gaseous CoCp(CO)(CNMe), name: carbonyl(cyclopentadienyl)(methyl isocyanide)cobalt by PBE0-D3(BJ)//ωB97X-D3(BJ) (remark: not checked against measurements) => anion vertical detachment energy 1.21 eV
gaseous V(SiH3)3, name: tris(silyl)vanadium by B2GP-PLYP-D3(BJ)//ωB97X-D3(BJ) (remark: not checked against measurements) => anion vertical detachment energy (the anion is rearranged) 3.31 eV
gaseous Cu(nacnac)(NCMe), name: (acetonitrile)(N,N'-dimethyl-2,4-pentanediiminato)copper by r2SCAN-D4//ωB97X-D3(BJ) (remark: not checked against measurements; the ion is at best metastable) => anion vertical detachment energy 1.47 eV
gaseous Co(NH2)(chd), name: amido(1,3-cyclohexadiene)cobalt by CCSD(T)//ωB97X-D3(BJ) (remark: not checked against measurements; a ground state's spin is unsure) => anion vertical detachment energy 1.41 eV
gaseous Ge(OH)(iPr-amd), name: (N,N'-diisopropylacetamidinato)(hydroxo)germanium by r2SCAN-D4//ωB97X-D3(BJ) (remark: not checked against measurements; the ion is at best metastable) => anion vertical detachment energy (the anion is rearranged) 1.14 eV
gaseous Cu(acac)(thf), name: (acetylacetonato)(tetrahydrofuran)copper by PBE0-D3(BJ)//ωB97X-D3(BJ) (remark: not checked against measurements; the ion is at best metastable) => anion vertical detachment energy (the anion is in loosely held pieces) 1.09 eV
gaseous CuCl(NCMe), name: (acetonitrile)chlorocopper by ωB97M-V//ωB97X-D3(BJ) (remark: not checked against measurements) => anion vertical detachment energy (the anion is rearranged) 2.56 eV
gaseous Co(OAc)3, name: tris(acetato)cobalt by r2SCAN-D4//ωB97X-D3(BJ) (remark: not checked against measurements; not a one-electron transition, so may not be a spectrum's first strong band) => anion vertical detachment energy 3.55 eV
gaseous VCpF, name: (cyclopentadienyl)fluorovanadium by PBE0-D3(BJ)//ωB97X-D3(BJ) (remark: not checked against measurements; a ground state's spin is unsure; the ion is at best metastable) => anion vertical detachment energy 0.38 eV